With MS0, we obtain for a neutral P monovacancy (V_{P}) in tetragonal AuGeP₂ [No. 122] (relative to the pure elements, supercell of 32 atoms) (remark: doubtful: it includes the strain energy of another functional's geometry) a formation energy of 1.3 eV.

With r2SCAN+D3(BJ)-ATM+SOC, we obtain for Bi substituting for V in V [Im-3m] (1 in 32) a substitution energy of 0.5 eV.

With GGA-PBEsol, we obtain for the (010) surface of Cd2HgSe2Te [Cm] (4.4 Å film) an IP of 5.5 eV.

With OFR2, we obtain for monoclinic AgCu₂I₄ [No. 5] a density of states N(E) averaged over approximately EF ± 0.4 eV of 0.808 states/eV per atom.